First-principles data

| compound | symmetry | system | theory | remark | result |
|---|---|---|---|---|---|
| amorphous HfO2 with 6.7 OH per nm² | - | reaction [C4H9S]* + HfCl4 → Cl* + [C4H9S]HfCl3 at a full inhibitor layer of butanethiol (bound by BuSH + OH* → C4H9S* + H2O; 3.3 per nm²), less one molecule per cell,, 1.19 nm² cell, gas at 10 Pa | transition-state theory on HSE06-D3(BJ)//r2SCAN+rVV10 | not checked against measurements; from a constrained structure, not a true saddle; one patch of a glass that a learned potential made; the constraint may raise the top; with estimated vibrations | decadic logarithm of the rate coefficient in s⁻¹ for reaction out of the adsorbed state at 250 °C 5.8 |
| HI/MoSi₂(112) adsorption system (tetragonal phase, Si-terminated, 7.3 Si/nm² preadsorbed) | - | 1.24 nm² surface supercell | r2SCAN+rVV10//rev-vdW-DF2 | the same calculation in rev-vdW-DF2 missed its lab check on clean surfaces; an adsorbed state may be short-lived; the search may have missed a lower arrangement of the layer | adsorption energy (negative values indicate binding) -0.47 eV |
| isolated neutral He–Sc atom pair | - | ΔE = E_pair − ΣE_atom, lowest electronic state identified | scalar-relativistic ωB97M-V | not checked against measurements | interaction energy ΔE_int at 3.25 Å 0.058 eV; interaction energy ΔE_int at 3.5 Å 0.030 eV |
| Cu | Fm3̄m, no. 225 | Al impurity on the (111) surface, unreconstructed stepped (332) slab, type-B close-packed step edge with a triangular microfacet, terraces 11.7 Å across, 7.6 Å of step per Al atom | r2SCAN+rVV10 on rescaled PBEsol geometries | not checked against measurements; sensitive to the k-mesh; the binding is too near zero to tell its sign | energy gain on moving from the preferred terrace site to the preferred step site (positive if more stable at the step) -0.05 eV; change in step line energy upon Al segregation from the terrace to the step edge 6 meV/Å; dilute-limit Boltzmann estimate of log10(best step site occupancy/best terrace site occupancy) at 25 °C -0.8; dilute-limit Boltzmann estimate of log10(best step site occupancy/best terrace site occupancy) at 200 °C -0.5; dilute-limit Boltzmann estimate of log10(best step site occupancy/best terrace site occupancy) at 400 °C -0.4 |